compound; symmetry; system; theory; remark; defect formation enthalpy ΔHf [eV]
GaAl₄As₄Sb; R3m; neutral Ga interstitial (Gaᵢ), relative to the pure elements, supercell of 40 atoms; GGA-PBEsol; -; 1.90
Au; Im-3m; neutral O interstitial, 32-atom cell, from the pure elements; MACE-MPA-0 (machine-learned potential); -; 1.11
CdScInO₄; R3m; neutral vacant Cd site (Va_Cd), relative to the pure elements, supercell of 28 atoms; MACE-MPA-0 (machine-learned potential); -; 3.99
RuBr₃; P6₃/mcm; neutral H at an interstitial site (Hᵢ), in the ruthenium-rich limit, using a cell of 24 atoms; SCAN; doubtful: it includes the strain energy of another functional's geometry; 0.46
Cd₃SeTe₂; Pm; neutral Te-on-Se antisite (Te_Se) (site 2 of 2), relative to the pure elements, supercell of 24 atoms; PET-OMAD-S (machine-learned potential); -; 0.37
LiPd; P6̄m2; neutral vacant Li site (Va_Li), in the lithium-rich limit, using a cell of 36 atoms; GGA-PBEsol; -; 1.15
Li₂AgSn; Fm3̄m; neutral Sn-on-Ag antisite (Sn_Ag), relative to the pure elements, supercell of 32 atoms; GGA-PBE; -; 0.04
Al₃As₂Sb; I4̄m2; neutral As-on-Sb antisite (As_Sb), relative to the pure elements, supercell of 30 atoms; PET-OMat-S (machine-learned potential); -; -0.76
CrNbC₂; R3̄m; neutral vacant C site (Va_C), relative to the pure elements, supercell of 28 atoms; GGA-PBE; -; -0.61
1T-TiS2; P-3m1; neutral S interstitial, under +1.5% of biaxial strain in the (0001) plane, 27-atom cell, Ti-rich; SevenNet-l3i5 (machine-learned potential); doubtful: it includes the strain energy of another functional's geometry; 4.30
Ba2ZrHfO6; P4/mmm; neutral O vacancy (next to 1 Hf and 1 Zr), 30-atom cell, from the pure elements; MACE-MPA-0 (machine-learned potential); -; 6.32
TaMoSSe₃; P3m1; neutral vacant Ta site (Va_Ta), relative to the pure elements, supercell of 24 atoms; PET-OMAD-S (machine-learned potential); doubtful: it includes the strain energy of another functional's geometry; 4.18
Sc₂In₂AlN₅; C2/m; neutral vacant N site (Va_N) (next to 2 In and 4 Sc), relative to the pure elements, supercell of 30 atoms; r²SCAN; -; 3.03
ordered Ge₀.₃₇₅Si₀.₆₂₅; P3m1; neutral Ge interstitial (Geᵢ), in the germanium-rich limit, using a cell of 32 atoms; vdW-DF; doubtful: it includes the strain energy of another functional's geometry; 4.20
MoWS4; P-6m2; neutral O interstitial, 24-atom cell, from the pure elements; GGA-PBE; doubtful: it includes the strain energy of another functional's geometry; 2.05
SnSi4C2Ge3; Cm; neutral Ge interstitial, 30-atom cell, from the pure elements; r²SCAN+SOC; doubtful: it includes the strain energy of another functional's geometry; 2.40